Simulation summary

Crystal  Symmetry  Functional  Orientationally averaged effective hole mass (harmonic average) [m0]
rhombohedral LuOH  R-3m  hybrid DFT (HSE06)  0.810